According to r²SCAN, the H-S pair (H(i)–S(As)) in cubic gallium arsenide (charge state 0) (remark: such values missed their lab check; one k-point can split like atoms by about 0.3 eV) has a mean initial-state As 3d binding energy shift of 3 atoms at 2.6 Å from the defect centre, relative to the pristine crystal of -0.14 eV, a mean initial-state As 3d binding energy shift of 3 atoms at 4.7 Å from the defect centre, relative to the pristine crystal of -0.08 eV and an initial-state As 3d core-level binding energy shift relative to the pristine crystal for an atom 6.2 Å from the defect center of 0.06 eV.